Simulation summary

crystal & space group & theory & calculated largest spacing between adjacent energy levels near the Fermi level [eV] & calculated energy gap between occupied and unoccupied states [eV] & observed \\
\hline
wurtzite MgTe & P63mc & r²SCAN & 3.158 & 3.158 & band gap 3.49 eV (β, wurtzite, direct) \\